Calculated properties

- tetragonal Cs2CuCdBr6 (cesium copper cadmium bromide) [No. 139]: r2SCAN+rVV10 shifted to the HSE06 gap refractive index at 589 nm (across c) 3.43, refractive index at 589 nm (along c) 2.31